Formula; Symmetry; System; Functional; Remark; Result; observed
rhombohedral Ba2BiTaO6; -; +1.6% (0001) biaxial strain; GGA-PBEsol; doubtful; "hole mass (harmonic mean over directions) 0.442 m_e; energy relative to the unstrained cell 5.719 meV/atom"; -
tetragonal NaMnBi; P4/nmm; -0.75% (110) biaxial strain; TASK; -; "hole mass (harmonic mean over directions) 0.321 m_e; largest spin moment on one atom 4.329 μB"; unstrained NaMnBi (PbFCl type, P4/nmm): ordered moment 4.58 μB (for Mn, extrapolated to 0 K)
trigonal In9Al2GaTe3Se9; P31m; +1% (0001) biaxial strain; PBE+D3(BJ); -; "hole mass (harmonic mean over directions) 0.125 m_e; energy relative to the unstrained cell 1.426 meV/atom; mean in-plane stress, positive in tension 0.754 GPa"; -
trigonal HfSnS4; P3m1; under +2.25% shear between [1-100] and [11-20]; GLLB-SC; doubtful; hole mass (harmonic mean over directions) 0.472 m_e; -
orthorhombic Al3GaSb2As2; Fmm2; -0.8% (001) biaxial strain; LAK; -; hole mass (harmonic mean over directions) 0.198 m_e; -
rhombohedral Cd5S3Se2; R3m; -; r²SCAN; -; hole mass (harmonic mean over directions) 0.339 m_e; -
monoclinic ScAlN2; C2/m; under +1.5% shear between [010] and [100]; GGA-PBEsol; -; "hole mass (harmonic mean over directions) 0.413 m_e; energy relative to the unstrained cell 0.945 meV/atom; shear stress 2.050 GPa"; -
Ca2TiSnO6; Pmm2; -; LDA+U; doubtful; hole mass (harmonic mean over directions) 1.528 m_e; -
monoclinic In2GaScN4; Pm; at the lattice parameters of In2GaAlN4; GGA-PBEsol; -; hole mass (harmonic mean over directions) 0.434 m_e; -
monoclinic SnSi3O8; C2; -; LDA; doubtful; hole mass (harmonic mean over directions) 4.107 m_e; -
alpha-quartz SiO2; P3221; +1% biaxial strain in the (0001) plane; GGA-PBEsol; doubtful; hole mass (harmonic mean over directions) 3.302 m_e; -
monoclinic ScTaO4; P2/c; at the lattice parameters of InTaO4; GGA-PBE; -; hole mass (harmonic mean over directions) 2.748 m_e; -
orthorhombic ZrTi3O8; Cmmm; -2.4% (010) biaxial strain; GFN1-xTB (tight binding); -; "hole mass (harmonic mean over directions) 0.918 m_e; energy relative to the unstrained cell 15.17 meV/atom; mean in-plane stress, positive in tension -11.05 GPa"; -
CsPbBrCl2; P4/mmm; -1% biaxial strain in the (100) plane; GLLB-SC; -; hole mass (harmonic mean over directions) 0.210 m_e; -
monoclinic WSSe; Cm; -; GLLB-SC; -; hole mass (harmonic mean over directions) 0.766 m_e; -
hexagonal RbLiSO4; P63; -; GGA-PBE; doubtful; hole mass (harmonic mean over directions) 3.690 m_e; -